Calculated properties

[PET-MAD-S 1.6+D3(BJ) (machine-learned potential)] RbCa2Cl5 in Immm, No. 71, pressure: 1.5 GPa: atomic volume = 25.4 Å^3/atom